At the WC level, trigonal InAl2N3 (P3m1) (+2% axial strain in the [0001] direction) shows a volume of 12.2 Å³/atom.